Computed values

ST12 Si
functional: GGA-PBEsol
highest Γ-point phonon frequency of the simulation cell: 507.0 cm^-1